Simulation summary

Compound & Space group & Method & Density of states within about 0.2 eV of the Fermi level [states/eV per atom] \\
\hline
CoTi2S4 & C2/m & HISS & 0.427 \\